Calculated properties

Formula & Symmetry & Theory & Result \\
\hline
PtP$_2$S$_6$ & C2 & r²SCAN+rVV10 & first-order pressure coefficient of the electronic gap -65.4 meV/GPa; calculated slope of E$_g$ versus the natural logarithm of volume 1.72 eV; calculated change in the smallest direct energy gap per unit volumetric strain 1.14 eV; hydrostatic bulk modulus 26.3 GPa \\
CrCo$_2$Ir & Ama2 & r2SCAN & magnitude of the spin contribution to the chromium magnetic moment in the presence of SOC 2.65 Bohr magnetons; magnitude of the spin contribution to the cobalt magnetic moment in the presence of SOC 1.78 Bohr magnetons; magnitude of the spin contribution to the iridium magnetic moment in the presence of SOC 0.47 Bohr magnetons; total spin magnetization with SOC 0.97 μB per formula unit \\
Rb$_2$ZnCrS$_4$ & Fddd & r²SCAN+rVV10 & mean atomic volume 26.9 A^3/atom \\
IrTe5 & C2/m & r²SCAN+rVV10 & nearest-neighbour bond length d(Ir–Te) 2.66 Å; Te–Te nearest-neighbor distance 3.03 Å \\
MnSn$_3$(PO$_4$)$_4$ & Pm & r²SCAN+U & ΔE$_f$ -2.19 eV/atom \\
Pd$_2$PtSn$_4$ & C2/m & r2SCAN & reflectivity at 450 nm 57 %; reflectivity at 550 nm 61 %; reflectivity at 633 nm 63 %; reflectivity at 650 nm 64 % \\
CaMg4Ge3 & P4/mmm & r2SCAN & density of electronic states at ε$_F$ 0.17 per eV per atom \\
C8H12IN3 & P-1 & r²SCAN+rVV10 & electron density-of-states effective mass 5.8 m_e; N$_C$ (300 K) 3.5e+20 per cm³; splitting between the lowest and second-lowest conduction bands 0.12 eV; hole effective mass 11 m_e; m*$_{DOS}$,h 8.9 m_e; VB effective density of states at room temperature 6.7e+20 per cm³ \\